Within r2SCAN-D4/SMD//B3LYP-D4, the aqueous cleavage of the Si-H bond of SiH2(GeH3)-H (a cluster model of SiGe) by water (3 further explicit waters, in pure water, direct path with no adduct) (remark: this method missed its lab check) is found to have a Gibbs energy barrier at 25 °C (largest rise from the reactants or any minimum reached first) of 112.2 kJ/mol and a log10 of the Eyring rate per bond in s⁻¹ (25 °C, in pure water) of -6.9.

Within r2SCAN+rVV10//rev-vdW-DF2, CHOH adsorbed on Mo(110) precovered with 2.3 (Cp) per nm² (1.75 nm² cell) (remark: the same calculation in rev-vdW-DF2 missed its lab check on clean surfaces) is found to have a formation energy (against CH4(g), H2O(g) and H2(g)) of 1.00 eV.

2,2,6,6-tetramethyl-3,5-heptanedione (enol) adsorbed on α-cristobalite SiO2(101) with 4.9 single silanols per nm² (coverage 0.61 per nm², intact) was studied in rev-vdW-DF2//r2SCAN+rVV10 (remark: the same calculation in r2SCAN+rVV10 missed its lab check), where its adsorption energy (negative if bound) equals -1.05 eV.

an adsorbed nickel cluster of 6 atoms on single-layer WS₂ (unreacted with the surface) was studied in r2SCAN+rVV10 (remark: this method missed its lab check), where its energy of the heaped or upright form less the flat-lying form equals 0.23 eV.

Within HSE06 (relaxed in HSE06) + transition-state theory with r2SCAN prefactors, an O vacancy holding two H in amorphous In-Ga-Zn oxide (In:Ga:Zn = 2:3:1) (mean over sites) (remark: a learned potential made the glass; not checked against measurements) is found to have a log10 of the lowest-barrier hop's rate per second (charge 0, from two H on metals to one H on metal and a hydroxyl, at 100 °C) of -4.7, a log10 of the lowest-barrier hop's rate per second (charge 0, from two H on metals to one H on metal and a hydroxyl, at 250 °C) of 0.4 and a log10 of the lowest-barrier hop's rate per second (charge 0, from two H on metals to one H on metal and a hydroxyl, at 400 °C) of 3.3.

perovskite SrTiO3 with 1 Ba for Sr in 4 formula units ((111) film clamped to the lattice of SrRuO3, space group Pm, pseudocubic axes a ≤ b ≤ c) was studied in GGA-PBEsol (remark: not checked against measurements; for one orientation of the dopants), where its lattice constant a equals 3.908 Å, its lattice constant b equals 3.911 Å, its lattice constant c equals 3.911 Å, its volume per formula unit equals 59.79 Å³, its mean bond angle at the anions that join octahedra equals 175.0 degrees and its largest deviation of a cell angle from 90° equals 0.3 degrees.

Interstitial N in wurtzite AlN in P63mc (charge +1, spin 1, about Cs symmetry, nucleus: Al with 4 N at 1.85 to 1.92 Å, 1.92 Å from the atom with the most spin) was studied in HSE06 (remark: the isotropic part lacks core polarization), where its isotropic ²⁷Al hyperfine coupling a equals 19.6 MHz and its axial ²⁷Al hyperfine coupling b (A∥ = a + 2b) equals 4.30 MHz.

the gas-phase reaction Pt(CO)4 → Pt(CO)3 + CO was studied in a collision-limit estimate on PBE0-D3(BJ) (remark: not checked against measurements), where its log10 of an upper bound on the high-pressure rate constant in s⁻¹ (200 °C) equals 11.1 and its log10 of an upper bound on the high-pressure rate constant in s⁻¹ (300 °C) equals 12.3.

Within r2SCAN+rVV10, a single Rh adatom on Rh(111) with Bi in a quarter of its top layer (remark: this method missed its lab check on metal adatoms; the slab's magnetism may be an artefact; the added element's arrangement is assumed) is found to have an adsorption energy from the free atom (negative if bound) of -3.943 eV.

H₂O(ads) → OH(ads) + H(ads) on MoSi₂(112) (tetragonal, Si termination, O precoverage 7.3 nm⁻²) (1.24 nm² cell) was studied in harmonic transition-state theory on rev-vdW-DF2 (remark: this method missed its lab check on clean surfaces' barriers; the surface itself rearranges; the layer rearranges into a lower form than its reference; the layer has a lower arrangement that the search missed; the barrier may be too high, as the path starts above the reactants' lowest state; counts from the reactant's rearranged layer; the top may be too high, as its layer is in a higher form than the reactant's; may include a further rebuilding of the surface), where its log10 of the forward rate constant in s⁻¹ (200 °C) equals 5.1, its log10 of the forward rate constant in s⁻¹ (300 °C) equals 6.6, its log10 of the forward rate constant in s⁻¹ (400 °C) equals 7.6 and its log10 of the backward rate constant in s⁻¹ (300 °C, per site at unit coverages) equals -5.4.

The reaction Br* + H* → HBr(g) (recombinative desorption) at the two atoms of one dimer (Si-Br and Ge-H) on otherwise unpassivated Si(001)-(2×1) (2.36 nm² cell) was studied in HSE06-D3(BJ)//r2SCAN+rVV10 (remark: r2SCAN+rVV10 missed its lab check on barriers; a lower path may exist; no saddle was found), where its activation barrier equals 2.54 eV.

An In atom (with a share of the trapped electrons; neighbours O at 2.15, 2.16, 2.21 and 2.23 Å; nearest metal In at 2.89 Å; 2.04 Å from the defect) at an O vacancy (charge 0; the missing O was bonded to 2 In and 1 Ga; nearest metals In at 1.9 Å, In at 2.0 Å, Ga at 2.9 Å, Zn at 3.9 Å and Zn at 4.0 Å) in amorphous InGaZnO₄ with a low mass density of 5.53 g cm⁻³ was studied in r²SCAN (remark: not checked against measurements; a learned potential made the glass; with the core hole its sign may differ), where its initial-state In 1s binding-energy shift (relative to its element's mean in the defect-free film) equals 0.19 eV and its initial-state In 1s binding-energy shift (relative to the same atom without the defect) equals 0.24 eV.

Within ωB97M-V/SMD//B3LYP-D4 with 12 explicit outer waters, the replacement of H₂O in [PtCl₂(H₂O)₂] by Cl⁻ to form [PtCl₃(H₂O)]⁻ in aqueous solution (remark: this method missed its lab check; the method's mean absolute error on like measurements is 1.8 log units) is found to have a log10 of the binding constant at 25 °C of 3.8 and a standard Gibbs energy of reaction at 25 °C of -21.4 kJ/mol.

Within r2SCAN with HSE06 band edges, the Al_Si defect in 4H-silicon carbide (on the 2b site with 4 C neighbours at a mean 1.89 Å, in the growth that favours it most, with chemical potentials relative to the elements of -0.38 eV for Al and -0.59 eV for Si) (remark: not checked against measurements) is found to have a formation energy with Fermi level at valence band top (charge 0) of 1.90 eV, a formation energy with Fermi level at valence band top (charge -1) of 2.14 eV and a formation energy with Fermi level in mid gap of 0.57 eV.

Within LDA, an α-In₂Se₃ bilayer with outward-facing fourfold-coordinated sides along the AbBcA BaCcB → AbBcA CbAaC sliding path (at -2% biaxial strain, sites lettered from the bottom, anions in capitals) (remark: not checked against measurements) is found to have a 2D elastic constant C11 of one layer of 81.7 N/m and a 2D elastic constant C12 of one layer of 34.3 N/m.

An O atom (neighbours Zn at 1.95 Å (which has 5 O), Zn at 2.10 Å (5 O), Zn at 2.11 Å (5 O), In at 2.22 Å (6 O)) in a-InGaZnO (In:Ga:Zn = 2:1:2) (defect-free, quenched sample 3, 1 eV broadening, energy scale calibrated to ZnO's measured peak) was studied in r2SCAN with half a core hole (remark: such values missed their lab check; a learned potential made the glass), where its onset of the O K-edge absorption (where the cross-section reaches 0.25 Mb) equals 531.48 eV, its centroid of the O K-edge absorption (over 528 to 548 eV) equals 538.57 eV, its peak energy of the O K-edge absorption (1st of 4 peaks) equals 534.0 eV, its peak energy of the O K-edge absorption (2nd of 4 peaks) equals 537.7 eV, its peak energy of the O K-edge absorption (3rd of 4 peaks) equals 539.5 eV and its peak energy of the O K-edge absorption (4th of 4 peaks) equals 543.6 eV.

Within LAK on r2SCAN geometries, an O atom (bonded to 3 In and 1 Ga at 1.92 to 2.28 Å) in a-InGaZnO (In:Ga:Zn = 1:2:1) (defect-free, quenched sample 1) (remark: such values missed their lab check; a learned potential made the glass) is found to have a quadrupole coupling C_Q of ¹⁷O of -2.54 MHz.

Within rev-vdW-DF2, the band of the O-H stretch of OH bonded to three In (3 modes per cell) at the reacting site before the step O-H* + HfCl4 → O-HfCl3* + HCl on hydroxylated bixbyite-type In₂O₃(111) (3.4 bridging OH nm⁻²) (1.8 nm² cell) (remark: such values missed their lab check in r2SCAN+rVV10) is found to have a harmonic wavenumber (intensity-weighted mean) of 3654 cm-1.

the gas-phase reaction TaCl4(NEtMe) → TaHCl4 + MeN=CHMe was studied in ωB97M(2)//PBE0-D3(BJ) (remark: not checked against measurements), where its reaction enthalpy at 298 K equals 200.4 kJ/mol.

the gas-phase dissociation CH2=CMeCOOMe → CH3OCO + CH3CCH2 (parent molecule: methyl methacrylate) was studied in r2SCAN-D4//ωB97X-D3(BJ) (remark: not checked against measurements), where its bond dissociation energy at 0 K equals 4.04 eV.

The reaction Si-C + HF → Si-F + H-C of one molecule with one Si-C bond in H-containing amorphous SiBCN (8 at.% H, simulated as Si₂₈B₂₄N₅₄C₈H₁₀) (at one 1.9 Å bond picked for a low transition state, with the attacked Si bonded to 3 N and 1 C, and the leaving C to 2 B and 2 Si at angles of 91°, 109° and 118° to the bond, in the product) was studied in r2SCAN+rVV10 (remark: the glass is a bond-switching model; the molecule splits at another bond first; the attacked bond doesn't fully break), where its Bader charge of the attacked Si equals 3.06 e, its Bader charge of the leaving C equals -2.09 e, its Bader charge of the molecule's F equals -0.87 e and its Bader charge of the transferred H equals 0.06 e.

A Cl atom (in Cl3Si; bonded to Si, and to Ni of the surface) of reacted SiCl4 (split into Cl3Si (on Ni and Si) and Cl (on Si)) on bare NiSi(010), in the setting Pnma, whose b is the shortest axis (coverage 0.89 per nm²) was studied in r2SCAN+rVV10 (remark: the thin slab distorts; the surface is metastable, as it has a lower form; other products may be lower), where its bond length Cl-Si equals 2.12 Å, its bond length Cl-Ni (to the surface) equals 2.53 Å and its height above the adsorbate-free surface's top heavy atom equals 2.3 Å.

Within r2SCAN+rVV10, Sn-doped t-Hf₀.₅Zr₀.₅O₂ (P42/nmc) with 6.25% cation substitution and 1.56% of O sites vacant, the vacancies left uncompensated (stress-free, one quasi-random Hf15Zr15Sn2O63 cell) (remark: not checked against measurements) is found to have a calculated band gap (counting any defect levels) of 3.23 eV.

the gas-phase reaction BMe3(PMe3) → BMe3 + PMe3 was studied in a collision-limit estimate on CCSD(T)//PBE0-D3(BJ) (remark: not checked against measurements; at the collision or kT/h limit), where its log10 of an upper bound on the high-pressure rate constant in s⁻¹ (400 °C) equals 13.1.